Calculated properties

V6Cr5Zn in Immm
functional: HSE06 hybrid DFT
electronic DOS in a window of about ±0.4 eV centered on the Fermi energy: 0.669 states/eV per atom